| Compound | Space group | Case | Functional | Remark | Result |
|---|---|---|---|---|---|
| bare Si(111), with adatoms and rest atoms (2×2) | - | surface Si atom (bonded to 4 Si, and to O of the adsorbate; 0.2 Å above the adsorbate-free surface's top heavy atom) beside intact adsorbed acetylacetone (enol), coverage 0.65 per nm² | PBEsol ΔSCF on r²SCAN+rVV10 geometries | the real surface's full reconstruction is left out; at best metastable, as a reacted form is lower | Si 2p3/2 core-level binding energy (CLBE, from the surface's pre-adsorption vacuum level, aligned to one measured peak) 105.09 eV; Si 2p3/2 core-level shift with respect to the substrate line 0.87 eV |
| rearranged form of fluorinated wurtzite ZnO(10-10), with F | - | recoil ejection of F from the surface, F recoil perpendicular to and away from the surface, site 1.93 Å below the outermost atom, 3 F–Zn surface bonds, cell area 1.34 nm², 0 K | r²SCAN | on a coarse k-mesh that may miss the band edges | calculated band-gap energy of the slab before the impulse is applied 1.81 eV |
| beta-trisilicon tetranitride | No. 176 | hafnium–oxygen defect pair (Hf_{Si}–O_{i}), charge 0, atom: N with 1 O at 1.49 Å, 2 Si at 1.76 Å and 1 Hf at 2.15 Å, 1.5 Å from the defect | r²SCAN ΔSCF | such values missed their lab check | N 1s XPS chemical shift vs. the equivalent site in the defect-free crystal 1.95 eV; N 1s core-level binding energy shift relative to the average over N sites in the perfect crystal 2.05 eV; initial-state term of ΔEB(N 1s) (defective minus perfect crystal, same site) 2.07 eV; final-state relaxation contribution to the N 1s BE shift from the perfect-lattice value at the same site -0.12 eV |
| surface reaction H2* + Cl* ⟶ HCl* + H* over mixed Co–Si-terminated CoSi(100) with 8.5 nm⁻² of preadsorbed Cl | - | lateral cell area: 1.17 nm² | r²SCAN+rVV10//rev-vdW-DF2 | not checked against measurements; the surface itself rearranges; the layer rearranges into a higher form than its reference, and a lower one may exist; the slab's lower magnetic state isn't used | ΔE of reaction with adsorbates at infinite separation -0.51 eV |
| aluminium (Al) | No. 225 | atomic O_ads on the (111) face, unreconstructed vicinal (332), B steps (close-packed, triangular microfacet), 13.1 Å terraces, O in the hcp hollow at the step, one per 8.5 Å of step, bonded to 2 terrace and 1 step-edge Al | PBEsol | - | z − z(unrelaxed step edge) 0.72 Å; lateral offset from the unrelaxed step edge toward the lower terrace -1.77 Å; minimum O-Al distance 1.84 Å |
| freestanding (001)-oriented monoclinic ZrO2 (P21/c) thin film with a thickness of 6 cation layers | - | H2O adsorbed on both faces, 3 per 27 Å² on each | r²SCAN+rVV10 | not checked against measurements | Δd_1,2/d_bulk (cation layers counted from the surface, average of both surfaces) -1.5 %; Δd_2,3/d_bulk (cation layers counted from the surface, average of both surfaces) -1.1 %; Δd_3,4/d_bulk (cation layers counted from the surface, average of both surfaces) -0.6 % |
| EtOH adsorbed on fluorinated bixbyite In2O3(111), with 10.1 F per nm² | - | undissociated, 0.56 molecules/nm² | r²SCAN+rVV10 | one of several forms of this termination; a bond of the surface opens | Bader charge on the adsorbate (net, positive for electron loss) 0.09 e; VL shift upon adsorption -0.53 eV |
| gallium mononitride (GaN) | - | beryllium–vacancy defect pair (Be_{Ga}–V_{Ga}), N↑ − N↓ equivalent to 3 μB at q = -1 and 2 μB at q = -2, higher-lying local minimum at q = -2 | HISS + one-dimensional multiphonon theory with HSE06 coupling | the spin is unsure; from an extrapolated curve; other routes probably dominate; such values missed their lab check badly, and real capture can be far faster | direct multiphonon-emission cross section for valence-band hole capture at 300 K, q = -2 4.7e-21 cm² |
| the aqueous cleavage of the In-As bond of In(OH)2(H2O)-AsH2 (a cluster model of InAs) by acid hydrolysis with H3O⁺ | - | no further explicit waters, etchant at 1 mol/L, hydrolysis | PBE0-D3(BJ)/SMD//B3LYP-D4 | this method missed its lab check; the change with temperature is unreliable; the metal has fewer neighbors than in many solids, so may react far more easily than its film; the metal may hold too few waters; with so few waters the barrier may be far off; ωB97M-V's barriers on metals are below measured ones | log10 of the Eyring rate constant per bond (s⁻¹) at 80 °C and 1 M etchant -3.3; log10 of the Eyring rate constant per bond (s⁻¹) at 160 °C and 1 M etchant -0.6 |
| isolated Sb adatom at the A-type step (square microfacet) of Ni(111) | - | - | RPBE | not checked against measurements | adatom binding energy at the foot of the step, relative to the free atom (negative if bound) -4.228 eV |
| rhombohedral barium metatitanate | - | potassium-on-titanium substitution | r²SCAN with HSE06 band edges | the host's gap is unsure; the carriers probably lie mostly on the host's atoms | (-1/-3) level relative to the valence band maximum 1.24 eV; (-1/-3) level's depth below the conduction band minimum 2.72 eV |
| In-Ga-Zn oxide (amorphous, 3:1:1 metal atomic ratio) | - | In atom (neighbours O at 2.06, 2.13, 2.13, 2.14 and 2.23 Å; nearest metal In at 3.14 Å; 2.22 Å from the defect) at an O vacancy (charge +2; the missing O was bonded to 2 In and 1 Ga; nearest metals Ga at 2.1 Å, In at 2.2 Å, In at 2.3 Å, In at 3.1 Å and Zn at 3.4 Å) | HSE06 ΔSCF on r²SCAN geometries | not checked against measurements; a learned potential made the glass; without the cell's charged background, about 0.2 eV higher per unit of positive charge | In 3d core-level shift (CLS) from the mean In binding energy in the pristine film 0.23 eV |
| a single Ag adatom at a B step (with a triangular microfacet) of Ir(111) | - | - | transition-state theory on PBEsol with r²SCAN+rVV10's prefactor | the same calculation in r2SCAN+rVV10 missed its lab check on barriers; only a scale, as the barrier is under 3 kT | terrace hopping rate per path at 250 °C 9.6e+10 s⁻¹; terrace hopping rate per path at 400 °C 1.7e+11 s⁻¹ |
| Ti at the Σ3(112)[1-10] symmetric tilt GB in fcc Rh | - | substitutional at Rh site, 1.41 solute atoms/nm² | LAK + Landauer transport | the same calculation in r2SCAN missed its lab check on pure metals' clean boundaries; may not be converged | ΔγGB (specific resistance change from the clean GB) 0.044 fΩ m²; area-normalized resistance 0.391 fΩ m²; average reflection probability R 47.8 %; Landauer conductance per unit cross-sectional area 1.220 ×10¹⁵ S/m² |
| originally bare rutile-type GeO2(110) slab with 0.9 O nm⁻² removed and 2 Br added in place of each | - | reaction O(surface) + Br2(g) → 2 Br(surface) + 1/2 O2(g), A = 1.07 nm² per surface cell | HSE06//r²SCAN+rVV10 | not checked against measurements; sensitive to the slab's thickness | mean differential reaction energy over the range from zero to this coverage 0.59 eV |
| titanium monosilicide (TiSi) | No. 62 | silver diffusing by the vacancy mechanism, substituting for Ti, with an Ti vacancy partner, cell setting b < c < a | r²SCAN | not checked against measurements; activation energies built on it missed their lab check | migration energy along [010] 3.27 eV; upper-bound activation energy for migration in three dimensions 3.72 eV; energy of the highest solute–vacancy exchange transition state above the lowest-energy solute–vacancy pair 1.95 eV |
| 9.8 F atoms nm⁻² on initially bare Si0.5Ge0.5(100) with p(2×2) buckled dimers | - | removal of one surface atom as SiF4(g), A = 1.23 nm² per surface cell | rev-vdW-DF2//r²SCAN+rVV10 | not checked against measurements; a rebuilt layer, which a real surface needn't reach; an upper bound; one random arrangement of the alloy | energy required for removal at the least strongly held site found, any ligands being taken from the surface 1.68 eV |
| theta-aluminum(III) oxide | - | hafnium–vacancy defect pair (Hf_{Al}–V_{Al}), charge 0, spin 1, on the Al site with 4 O at a mean 1.77 Å and the Al site with 4 O at a mean 1.77 Å, about Cs symmetry, nucleus: Al with 4 O at 1.74 to 1.79 Å, 1.79 Å from the atom with the most spin, mean of 2 alike | PBEsol on HSE06 geometries | the ground state is unsure | ²⁷Al CQ -6.24 MHz; Voronoi spin population of the atom -0.001 electrons |
| TaN | P-6m2 | free-standing 1.3 nm thick (0001) film, 9 atomic layers, both faces Ta-terminated, with 6.7 F atoms/nm² adsorbed in an ordered layer on the top face, 300 K, current along [1-100] | RPBE on rescaled r²SCAN geometries | not checked against measurements; a slightly lower magnetic state may exist | G_ball/W 5.22 G₀/nm; ballistic electrical conductance divided by cross-section area 0.309 ×10¹⁵ S/m²; conductance per unit cross section relative to bulk in the ballistic limit 7.47; (σ/τ)/(σ/τ)_bulk at equal constant τ 6.32 |
| Si(NH2)3-OSiH3 + H2PO4⁻ reaction in water (Si–O cleavage, silicon oxynitride cluster model) | - | 3 added explicit waters, c(etchant) = 1 mol/L, along the associative path | LC-ωPBE-D3(BJ)/SMD//B3LYP-D4 | this method missed its lab check | Gibbs energy change ΔG for forming the prereaction complex from the separated reactants at 25 °C 9.6 kJ mol⁻¹; free energy of TS1 (Si–O formation with H transfer) relative to the isolated reactants at 25 °C 32.8 kJ mol⁻¹; Gibbs energy change from the separated reactants to the first intermediate (adduct) at 25 °C -21.9 kJ mol⁻¹; G_rel of the 2nd TS (H transfer, 25 °C, reference: reactants at infinite separation) -8.9 kJ mol⁻¹; Gibbs free energy change from the separated reactants to the second intermediate, an adduct, at 25 °C -36.4 kJ mol⁻¹; G(INT3, adduct) − G(separated reactants) at 25 °C -6.9 kJ mol⁻¹ |
| the reaction HCOOH* → COOH* + H* on Ru(10-15) precovered with 1.8 (EtCp) per nm² | - | 1.69 nm² cell | RPBE//rev-vdW-DF2 | the clean surface was searched harder than the layer; the saddle is mainly another motion than the bond's breaking; the clean surface's cell may differ in width; the clean surface's value is doubtful | ΔEa,app (covered − clean), with gas-phase reference states 0.11 eV |
| gallium monoarsenide (GaAs) | - | ruthenium interstitial defect, spin magnetic moments of 1 and 2 μB in charge states +1 and 0, respectively | HSE06 | from an extrapolated curve; such barriers missed their lab check, and real ones can be far lower | classical barrier for hole capture at charge state 0 (configuration-coordinate diagram) 0.23 eV |
| clean m-HfO2(001) | - | etch step (*F)3(*O)2(*OH)HfF → the surface without it + HfF4(g) (HfF4 leaving; once the site has reacted with 4 HF), A = 1.06 nm² per surface cell | RPBE//r²SCAN+rVV10 | not checked against measurements; it's only for a move to another site; the saddle may be that of another motion; the surface is metastable, as it has a lower form | activation energy Ea 0.36 eV; energy barrier of the back reaction from the adsorbed products 0.57 eV |
| uncharged 180° domain wall in an SnS-type monolayer of Ge2SSe (Ge and S above, Ge and Se below) | - | two domain walls in 6 unit cells, started at a row with the metal on top | LDA | not checked against measurements; the wall may be at a saddle, and functionals differ widely | DW energy EDW (negative if the striped state is preferred) 40.58 meV/Å; max. polar off-centering between DWs divided by the monodomain value 0.74 |
| gaseous Ge(SiH3)2 | - | name: bis(silyl)germanium | G0W0@ωB97X-D3(BJ)//ωB97X-D3(BJ) | - | EB of occupied level 7 (numbered from the HOMO, degenerate levels grouped) 18.7 eV |
| an extra Co atom in phosphosilicate glass with one P to eight Si | - | charge +3, Fermi level at mid-gap, mean over cells' lowest sites | DD-PBE0 on r²SCAN geometries | not checked against measurements; the glass is a bond-switching model; charge or spin leaves the guest in some cells; an electronic state is unsure | insertion energy relative to an isolated Co atom 2.02 eV |
| amorphous indium zinc oxide (5:1 In:Zn) with one O replaced by F | - | relative to half a molecule each of F2 and O2, electron chemical potential at the CBM, O site originally bonded to In at 2.04, 2.06 and 2.08 Å | r²SCAN | a learned potential made the glass; not checked against measurements; one site in one model; it settled at another place or with other bonds | charged-state formation energy (q = +1) -2.18 eV |
| clean Cu(110) + 1.4 H/nm² | - | recoil ejection of CuH from the surface, single trajectory, E_recoil = 4.787 eV, whole-group kick of CuH (shared ligands counted) outward along the surface normal, 7 Cu-Cu + 2 H-Cu anchoring bonds, Cu depth 0.51 Å below the highest atom, 0.72 nm² cell at 0 K | r²SCAN molecular dynamics | - | surface-normal KE of CuH at 13.99 fs 4.26 eV; surface-normal KE of CuH at 29.39 fs 3.51 eV; surface-normal KE of CuH at 44.79 fs 2.67 eV; surface-normal KE of CuH at 64.16 fs 1.92 eV; surface-normal KE of CuH at 88.36 fs 1.27 eV; surface-normal KE of CuH at 115.86 fs 0.85 eV |
| the aqueous cleavage of the Ge-N bond of GeF3-NH2 (a cluster model of the oxidised surface of a nitride of Ge) by HF2⁻ | - | 3 further explicit waters, etchant at 1 mol/L, associative path | ωB97M-V/SMD//B3LYP-D4 | this method missed its lab check | free energy of the fourth TS referenced to the isolated reactants, Ge-F forming, H transferred, T = 25 °C -36.2 kJ mol⁻¹; Gibbs free energy change from the separated reactants to the fourth intermediate (an adduct) at 25 °C -102.4 kJ mol⁻¹; Gibbs free energy of the fifth transition state (Ge–N bond cleavage) relative to the separated reactants at 25 °C -33.6 kJ mol⁻¹; G(product complex) − G(separated reactants) at 25 °C -123.8 kJ mol⁻¹ |
| bare TiN (100) substrate | - | Si atom (bonded to 4 O, and to N of the surface) of intact adsorbed Si(OEt)4, adsorbed at a surface density of 0.86 × 10¹⁴ per cm² | r²SCAN ΔSCF on r²SCAN+rVV10 geometries | not checked against measurements | initial-state part of the Si 2p3/2 shift (relative to Si bonded to 4 O in gaseous Si(OEt)4, after adding the adsorbate-free surface's work function) 0.95 eV |
| indium gallium oxide (amorphous, 1 In per 2 Ga) | - | Ga atom (bonded to 4 O; to 5 O without the defect; 2.49 Å from the defect) at interstitial H (charge -1; as a hydroxyl; nearest metals Ga at 2.3 Å, Ga at 2.5 Å, Ga at 2.5 Å, Ga at 2.6 Å and In at 3.0 Å) | HSE06 on r²SCAN geometries | such values missed their lab check; a learned potential made the glass; metals trap two of the electrons, and in HSE06 such forms are almost never as stable as charge +1; includes a lasting rearrangement of the glass | ⁷¹Ga C_Q 21.9 MHz |
| gaseous W(CH3)5Cl | - | - | ωB97X-D3(BJ) | - | permanent dipole moment 1.70 D |